With PBEsol ΔSCF on r2SCAN geometries, we obtain for Hf on Si's site in α-quartz SiO2 (P3221) (charge 0, atom: O with 2 Si at 1.62 to 1.63 Å, 3.4 Å from the defect) (remark: such values missed their lab check) an O 1s core-electron binding energy shift (ΔCEBE) relative to the pristine lattice of 0.08 eV.